| crystal | space group | system | theory | remark | result |
|---|---|---|---|---|---|
| Mo(OH)* dissociation to Mo* + OH* over Si-terminated Mo₅Si₃(110) | - | - | rev-vdW-DF2 | this method missed its lab check; an earlier saddle may be higher | activation barrier from the adsorbed reactant 0.93 eV |
| low-density a-InGaZnO₄ model with ρ = 4.75 g·cm⁻³ | - | O atom (bonded to 1 Ga and 2 Zn; 2.74 Å from the defect) at interstitial H (charge -1; as H on metal; nearest metals Ga at 1.6 Å, Zn at 2.4 Å, Ga at 3.3 Å, Zn at 3.4 Å and Zn at 3.5 Å) | LAK on r2SCAN geometries | such values missed their lab check; a learned potential made the glass; usually not the lowest form at this charge | quadrupole coupling C_Q of ¹⁷O 5.27 MHz |
| SiH₄ adsorbed on GaN(10-10) with one OH on each top Ga and one H on each top N | - | molecularly adsorbed at 1.01 per nm² | rev-vdW-DF2//r2SCAN+rVV10 | not checked against measurements | adsorption energy (negative if bound) -0.26 eV |
| clean tungsten (110) surface | - | reaction Hf(NMe2)4 → C8H23HfN4* + H* (by C-H scission; Hf(NMe2)4 = tetrakis(dimethylamido)hafnium) at a full inhibitor layer of N,N-dimethylaniline (bound by PhNMe2 → C8H10N* + ½ H2; 2.0 per nm²), A = 1.48 nm² per cell | rev-vdW-DF2//r2SCAN+rVV10 | not checked against measurements | transition-state energy (relative to the separated reactants) 0.72 eV; activation barrier (from the adsorbed state) 1.48 eV; shift of the transition-state energy by the inhibitor (inhibited less uninhibited surface, each at its best site) 3.76 eV; reaction energy (from the separated reactants to the adsorbed products) -0.05 eV |
| a-HfO₂ slab with 6.7 surface OH per nm² | - | tetrakis(dimethylamido)hafnium adsorbed on a full inhibitor layer of aniline (bound by aniline + OH* → C6H6N* + H2O; 4.2 per nm²), A = 1.19 nm² per cell | rev-vdW-DF2//r2SCAN+rVV10 | not checked against measurements; one patch of a glass that a learned potential made | molecular adsorption energy (negative if bound) -0.63 eV |
| monoclinic Re₃P₄ | C2/m | relaxed using the r2SCAN functional, b the shortest axis and a the longest | HSE06 | - | product ρλ of resistivity and mean free path (constant mean free path, from the conductivity's mean over directions) 20.1 ×10⁻¹⁶ Ω m² |
| a-In–Ga–Zn–O with cation ratio In:Ga:Zn = 1:1:2 | - | O atom (bonded to 1 Ga and 2 Zn; to 1 Ga and 3 Zn without the defect; 3.53 Å from the defect) at interstitial H (charge +1; as a hydroxyl; nearest metals Zn at 2.3 Å, Zn at 2.6 Å, Zn at 2.6 Å, In at 2.7 Å and In at 2.8 Å) | r2SCAN | not checked against measurements; a learned potential made the glass; without the cell's charged background, about 0.2 eV higher per unit of positive charge; with the core hole its sign may differ | initial-state O 1s binding-energy shift (relative to its element's mean in the defect-free film) -0.66 eV; initial-state O 1s binding-energy shift (relative to the same atom without the defect) -0.32 eV |
| triclinic ordered GeSe₀.₇₅S₀.₂₅ | P-1 | Ge-site B, chemically ordered alloy, 2i site, 3 Se neighbors, mean bond length 2.55 Å | DD-RSH-CAM | this method missed its lab check | highest stable charge 1 e; lowest stable charge -1 e |